With MACE-MPA-0 (machine-learned potential), we obtain for Dy1 Ga3 In1 Ti2 [#42] (applied [001]–[010] shear of +1.8%) an energy relative to the unstrained cell of 0.641 meV/atom and a shear stress of 0.613 GPa.
With GFN1-xTB (tight binding), we obtain for Ti2SnPtS8 [P3m1] (-2.4% biaxial strain in the (0001) plane, other dimensions held) (remark: doubtful: it relaxed to a cell whose proportions differ from the given one's by over 8%) an energy relative to the unstrained cell of 9.334 meV/atom and a mean in-plane stress, positive in tension of -3.872 GPa.
With PBEsol, we obtain for Pb4 S1 Se1 Te2 [#74] (applied [010]–[001] shear of +4.5%) an energy relative to the unstrained cell of 3.111 meV/atom and a shear stress of 0.735 GPa.
With PET-OMat-S (machine-learned potential), we obtain for Cd6 S2 Se5 Zn1 [#160] (-3.6% isotropic strain within the (0001) plane) an energy relative to the unstrained cell of 20.03 meV/atom and a mean in-plane stress, positive in tension of -3.280 GPa.
Calculations on dimagnesium carbide [#225] (uniaxial strain ∥ [111]: -2%) with r2SCAN yield an energy relative to the unstrained cell of 2.787 meV/atom and a uniaxial stress, positive in tension of -3.443 GPa.
Calculations on Bi1 Lu1 O4 [#14] (uniaxial strain ∥ [001]: -0.5%) with r2SCAN yield an energy relative to the unstrained cell of 0.200 meV/atom and a uniaxial stress, positive in tension of -0.982 GPa.
With PET-MAD-S 1.6+D3(BJ) (machine-learned potential), we obtain for C6 F4 I2 [#14] (-1% isotropic strain within the (001) plane) an energy relative to the unstrained cell of 0.060 meV/atom and a mean in-plane stress, positive in tension of 0.002 GPa.
Calculations on Ni6 Pd2 Sb1 Sn3 [#25] (uniaxial strain ∥ [001]: +1%) with SevenNet-l3i5 (machine-learned potential) yield an energy relative to the unstrained cell of 0.574 meV/atom and a uniaxial stress, positive in tension of 1.134 GPa.